Calculated properties

Crystal	Space group	Case	Method	Remark	Result	experiment
VIn₃O₆	R3	ferromagnetic (10-10) planes stacked antiferromagnetically	DFT-PBEsol	-	mass density 6.784 g/cc; nearest-neighbor distance averaged over all atoms 2.043 Å	-
AgZnGaSe₃	Cm	[010] axis strained uniaxially by +1%	DFT-HSE06	-	longest Se–neighbour distance in the first coordination sphere 2.663 Å; ⟨ε⊥⟩ -0.294 %	-
scheelite LuNbO₄	I4₁/a	+2.4% (001) biaxial strain	DFT-r2SCAN	-	mean biaxial stress (tension positive) 7.906 GPa	-
Sc₄Bi₂PSe	P4/mmm	-	DFT-HSE06	without LO-TO splitting	highest optical phonon frequency at Γ 266 cm⁻¹	-
Fe₂Co₂Cu₅Au₃	Cm	-1.5% (001) biaxial strain	DFT-r2SCAN	-	mean density of states in a window of roughly ±0.4 eV centred on EF 0.527 states/eV per atom; spin polarisation in the vicinity of the Fermi level -48.55 %; maximum atom-resolved spin moment 3.152 μB; strain energy Es 1.994 meV per atom; mean biaxial stress (tension positive) -1.663 GPa	-
Y₂AuMg	Fm-3m	+2% (111) biaxial strain	mBEEF	-	volume per atom 25.4 A^3/atom	-
ordered SrTe₀.₅Se₀.₅	P4/mmm	-	DFT (LDA)	-	volume per atom 28.6 A^3/atom	-
Pb₂SnTiO₆	Fm-3m	+2.25% (001) biaxial strain	GLLB-SC	-	calculated minimum direct band gap 4.065 eV	-
TlC₄O₂F₂	P-1	[010] axis strained uniaxially by -0.75%	DFT-HSE06	doubtful: it relaxed to a cell whose proportions differ from the given one's by over 8%	calculated minimum direct band gap 4.539 eV; strain energy Es 0.101 meV per atom; σ_uniaxial (tensile > 0) -0.066 GPa	-
NiFe₂Se₄	C2/m	-2.25% (001) biaxial strain	DFT-HSE06	doubtful	calculated bandgap 0.00 eV	-
Ag2VCl5Br	I4mm	-	DFT-r2SCAN	-	magnetic moment per atom 0.14 μB per atom	-
Ti₅Al₁₁	P4mm	[110] axis strained uniaxially by +2.4%	MACE-MPA-0 (machine-learned potential)	-	strain energy Es 5.549 meV per atom; σ_uniaxial (tensile > 0) 4.535 GPa	-
WMn2AlB4	Pmmm	-	DFT-HSE06	-	magnetic moment per atom 0.75 μB per atom	-
Cd₄S₂SeTe	P3m1	[0001] axis strained uniaxially by -3%	DFT-PBEsol	without LO-TO splitting	highest optical phonon frequency at Γ 289 cm⁻¹	-
RbK₄CuAs₂	R-3m	lattice fixed to that of RbK₄CuSb₂	DFT-r2SCAN	-	calculated bandgap 0.57 eV	-
ScVNO	P4/mmm	-	DFT-HSE06	-	ΔHf -2.40 eV/atom	-
MnFe5CoGe	P2/m	P2/m order with 32% unlike pairs	DFT-HSE06	-	mean density of states in a window of roughly ±0.4 eV centred on EF 0.308 states/eV per atom; spin polarisation in the vicinity of the Fermi level -16.10 %; maximum atom-resolved spin moment 3.328 μB	-
In3BN4	R-3m	at 6 GPa	DFT-r2SCAN	-	volume per atom 10.6 A^3/atom	-
CSe₂	P-3m1	-	PET-OMat-S (machine-learned potential)	doubtful: it includes the strain energy of another functional's geometry	energy relative to the Pbcn phase 656.3 meV per atom	-
Pt₄NiGa	Cmmm	in the ferromagnetic phase	TM	-	magnetic moment per atom 0.19 μB per atom	-
Ti₈InC₄	I4/m	-	PET-OMAD-S (machine-learned potential)	-	second-order elastic constant C11 160.0 GPa; second-order elastic constant C12 158.5 GPa; second-order elastic constant C13 83.23 GPa; second-order elastic constant C33 325.6 GPa; second-order elastic constant C44 103.9 GPa	-
Ba₂FeMoO₆	P4/mmm	-	vdW-DF	-	magnetic moment per atom 0.36 μB per atom	Ba2FeMoO6 (cubic double perovskite): saturation moment per atom = 0.36 μB (polycrystal, slight Fe/Mo disorder, annealed 1300 C, magnetization)
Cs₂RhCl₂Br₄	I4/mmm	-	BLYP	-	magnetic moment per atom 0.10 μB per atom	-
ScSbTe	P4/nmm	-	PET-OMAD-S (machine-learned potential)	-	volume per atom 24.5 A^3/atom	-